Within r2SCAN ΔSCF, a Zn atom (neighbours O at 1.94, 2.02, 2.05 and 2.23 Å; H at 1.66 Å; nearest metal In at 2.90 Å; 1.66 Å from the defect) at an O vacancy holding two H (charge 0; as two H on metals; the missing O was bonded to 2 In and 1 Zn; nearest metals Zn at 1.8 Å, In at 1.9 Å, In at 2.4 Å, In at 3.1 Å and Zn at 3.6 Å) in non-crystalline In-Zn oxide of metal composition In:Zn = 1:2 (remark: not checked against measurements; a learned potential made the glass) is found to have a ΔE_B(Zn 2p) with respect to the pristine-film Zn average of 0.06 eV.

Within DD-PBE0 on HSE06 geometries, a nearest-neighbor Si(Al)–Hf(Al) pair in theta-Al2O3 (charge -1, spin 1/2, on the Al site with 4 O at a mean 1.77 Å and the Al site with 6 O at a mean 1.93 Å, about Cs symmetry, nucleus: O with 2 Al at 1.76 to 1.78 Å and 1 Hf at 2.04 Å, 2.04 Å from the atom with the most spin, mean of 2 alike) is found to have an a_iso(¹⁷O) of -30.5 MHz, a uniaxial hyperfine constant b of the oxygen-17 nucleus (A∥ = a + 2b) of -7.73 MHz, a ¹⁷O C_Q of -1.80 MHz and an integrated spin magnetization in the atom's Voronoi volume of 0.068 electrons.